Au3Mg2Ti (P4/mmm, no. 123)
functional: TM
mean density of states in a window of roughly ±0.2 eV centred on E_F: 0.507 states/eV per atom
spin polarization around the Fermi energy: 16.95 %
largest atomic spin magnetic moment: 0.662 μ_B

Cu2AsCl (P3m1), (11-20) surface, 6.6 Å film
functional: BLYP
remark: doubtful
mean density of states in a window of roughly ±0.2 eV centred on E_F: 0.279 states/eV per atom